Computed values

Calculations on Ni4Sn3Sb in C2/m with optPBE-vdW yield a density of electronic states g(E) within roughly 0.4 eV on either side of the Fermi level of 0.483 states/eV per atom.
Calculations on Ti4Co2AgIn4 in P2/m (+2.4% (001) biaxial strain, out-of-plane dimension fixed) with PBEsol (remark: doubtful: the average over energy may be far from the value at the Fermi level itself, and can even change the other way) yield a density of electronic states g(E) within roughly 0.4 eV on either side of the Fermi level of 0.739 states/eV per atom.
Calculations on Fe2Cu4Al5In3 in C2 with PBEsol yield a density of electronic states g(E) within roughly 0.4 eV on either side of the Fermi level of 0.543 states/eV per atom, an electron spin polarization in an energy window around EF of -20.14 % and a largest atomic spin magnetic moment of 0.465 Bohr magnetons.
Calculations on FeMoSe4Cl in P4/nmm with r2SCAN+rVV10 yield a density of electronic states g(E) within roughly 0.4 eV on either side of the Fermi level of 0.517 states/eV per atom, an electron spin polarization in an energy window around EF of -9.80 % and a largest atomic spin magnetic moment of 3.574 Bohr magnetons.
With r2SCAN, we obtain for Y6P3As2Bi in C2/m (fixed La6P3As2Bi cell) a density of electronic states g(E) within roughly 0.4 eV on either side of the Fermi level of 0.089 states/eV per atom.
With MS-B86bl, we obtain for Mn3Pt in P-4m2 (+4.5% (100) biaxial strain, out-of-plane dimension fixed) a density of electronic states g(E) within roughly 0.4 eV on either side of the Fermi level of 0.624 states/eV per atom and a largest atomic spin magnetic moment of 3.606 Bohr magnetons. Measurements on unstrained Mn3Pt (cubic, Pm-3m) find an ordered moment of 3 μB (for Mn, 77 K).
Calculations on MoVSeTe3 in P3m1 with optB86b-vdW yield a density of electronic states g(E) within roughly 0.4 eV on either side of the Fermi level of 0.467 states/eV per atom, an electron spin polarization in an energy window around EF of -13.90 % and a largest atomic spin magnetic moment of 0.922 Bohr magnetons.
Calculations on Hf2SnV2Te10 in P-3m1 with rVV10 yield a density of electronic states g(E) within roughly 0.4 eV on either side of the Fermi level of 0.651 states/eV per atom, an electron spin polarization in an energy window around EF of 45.32 %, a VRH shear modulus G of 11.67 GPa, an aggregate Young's modulus Y (VRH) of 31.08 GPa, an elastic stiffness constant C11 of 56.44 GPa and an elastic stiffness constant C12 of 30.58 GPa.
With r2SCAN, we obtain for AlTeS in P21/c (fixed InTeS cell) a density of electronic states g(E) within roughly 0.4 eV on either side of the Fermi level of 0.186 states/eV per atom.
Calculations on Ba2Au3P3 in Immm with vdW-DF-C09 yield a density of electronic states g(E) within roughly 0.4 eV on either side of the Fermi level of 0.362 states/eV per atom.
Calculations on NbPt4Se8Te2 in P3m1 (pressurized to 1 GPa) with LDA yield a density of electronic states g(E) within roughly 0.4 eV on either side of the Fermi level of 0.369 states/eV per atom.
Calculations on RhNiSi3Ge in P2/m with LDA (remark: doubtful: the average over energy may be far from the value at the Fermi level itself, and can even change the other way) yield a density of electronic states g(E) within roughly 0.4 eV on either side of the Fermi level of 0.274 states/eV per atom.
Calculations on Cd4Sn2SeTe5 in P3m1 with LDA yield a density of electronic states g(E) within roughly 0.4 eV on either side of the Fermi level of 0.217 states/eV per atom.
With SOGGA, we obtain for MgV5O12 in C2 a density of electronic states g(E) within roughly 0.4 eV on either side of the Fermi level of 0.363 states/eV per atom, an electron spin polarization in an energy window around EF of 49.26 % and a largest atomic spin magnetic moment of 1.835 Bohr magnetons.
With WC, we obtain for HfCuPb in Pnma ((100) in-plane biaxial strain of -2%) a density of electronic states g(E) within roughly 0.4 eV on either side of the Fermi level of 0.542 states/eV per atom.
Calculations on Ru4CoPtAl6 in P4/mmm ((001) in-plane biaxial strain of -0.5%) with r2SCAN yield a density of electronic states g(E) within roughly 0.4 eV on either side of the Fermi level of 0.548 states/eV per atom, an energy relative to the unstrained structure of 0.796 meV per atom and an average in-plane stress (tensile positive) of -1.871 GPa.